| crystal | symmetry | system | theory | remark | specific surface energy [J/m²] |
|---|---|---|---|---|---|
| cubic Na8Li(CN2)3(N3)3 | #221 | (211) slab | r2SCAN | may be polar | 0.5 |